Calculations on tetrakis(dimethylamido)hafnium adsorbed on a full inhibitor layer of acetic acid (bound by AcOH → C2H3O2* + ½ H2; 5.6 per nm²) on clean (100) surface of TiN (1.78 nm² cell, gas at 10 Pa) with transition-state theory on r2SCAN+rVV10 (remark: not checked against measurements; its electronic state is in doubt; with estimated vibrations) yield a log10 of the equilibrium fractional coverage of the molecular (non-dissociated) precursor state at 250 °C, ignoring its reactions of -10.6.